DFT results

* RbKBrI in R3m, Te substituting for Br, 1 in 7: vdW-DF-C09 M_tot per cell 1 Bohr magnetons, maximum spin magnetic moment on a single atom 0.799 Bohr magnetons
* InAl2P2As in P3m1, #156, Se_P (next to 1 Al and 3 In), 1 in 8: DFT-PBEsol (remark: doubtful) M_tot per cell 0.408 Bohr magnetons, maximum spin magnetic moment on a single atom 0.007 Bohr magnetons
* HfZr2TiO8 in I-4, neutral Zr vacancy (4-fold site), 24-atom cell: AM05 M_tot per cell 2 Bohr magnetons, maximum spin magnetic moment on a single atom 0.591 Bohr magnetons
* magnesium tantalate in Pmn2_1, #31, P_O (site 4 of 4), 1 in 24: WC M_tot per cell 1 Bohr magnetons, maximum spin magnetic moment on a single atom 0.529 Bohr magnetons
* sodium hydride in I4/mmm, #139, Ba_Na, under +1% of biaxial strain in the (001) plane, 1 in 16: DFT-PBEsol (remark: doubtful) M_tot per cell 1 Bohr magnetons
* K3TaNb2O9 in Cm, #8, N_O (site 6 of 6), 5.56% N: DFT-PBE M_tot per cell 1 Bohr magnetons, maximum spin magnetic moment on a single atom 0.814 Bohr magnetons
* PbCl2-type stannous chloride, In_Sn, 1 in 8: rev-vdW-DF2 M_tot per cell 0.999 Bohr magnetons, maximum spin magnetic moment on a single atom 0.382 Bohr magnetons
* ordered K0.75Li0.25Ge in Pnma, #62, Sr_K (16-fold site), 1 in 12: DFT-PBEsol (remark: doubtful) M_tot per cell 0.500 Bohr magnetons, maximum spin magnetic moment on a single atom 0.026 Bohr magnetons
* TiSn2S4Se2 in P3m1, #156, neutral V_Se (next to 3 Ti), 36-atom cell: PBEsol0 (remark: doubtful) M_tot per cell 2 Bohr magnetons
* InGa2As3 in P3m1, neutral As vacancy (next to 1 Ga and 3 In), 24-atom cell: DFT-PBEsol (remark: doubtful: the moment doesn't fit the electron count, so bands are partly filled on this k-mesh) M_tot per cell 0.657 Bohr magnetons, maximum spin magnetic moment on a single atom 0.063 Bohr magnetons
* Al2Se3 in R3, neutral Al interstitial, 40-atom cell: DFT-r2SCAN (remark: doubtful) M_tot per cell 1 Bohr magnetons
* Cu2InAlO4 in R-3m, #166, Pb_In, 1 in 4: HSEsol (remark: doubtful) M_tot per cell 0.500 Bohr magnetons, maximum spin magnetic moment on a single atom 0.121 Bohr magnetons